Within HSE06, the (100) surface of CoIn2 (Fddd) (7.7 Å film) (remark: doubtful) is found to have a spin polarisation of the electronic states near the Fermi level of 10.14 %.
Within SevenNet-0 (machine-learned potential), TiNb5Co16Al2 (Fmmm, No. 69) is found to have a formation energy per atom of -0.25 eV/atom.
In the lab, GaP0.75As0.25 (alloy, F-43m) shows a band gap of 2.12 eV (300 K, indirect, single-crystal epitaxial film, optical measurement). Si substituting for P (site 1 of 3) in Ga4P3As (Cc) (1 in 12) was studied in optB88-vdW, where its calculated largest spacing between adjacent energy levels near the Fermi level equals 0.848 eV and its calculated ε(lowest unoccupied) − ε(highest occupied) equals 0.000 eV.
Within HISS, BaPd8P2 (C2/m, No. 12) is found to have a calculated energy band gap of 0.00 eV.
Within r²SCAN, Co12Al11CdSi6 (P31m, No. 157) is found to have a cell length a of 6.705 Å and a lattice parameter c of 9.918 Å.
A (110)-oriented surface of Hf2NiAg3 (P4mm, No. 99) (7.2 Å slab) was studied in PBEsol, where its density of states within about 0.2 eV of the Fermi energy equals 0.656 states/eV per atom and its largest single-site spin moment (m_max) equals 0.000 μ_B.
The (100) surface of SrAuP (I41md) (6.4 Å film) was studied in HISS+SOC, where its calculated energy band gap equals 0.00 eV.
AgCu2I4 (P-42m, No. 111) was studied in vdW-DF, where its density of states within about 0.4 eV of the Fermi energy equals 0.792 states/eV per atom.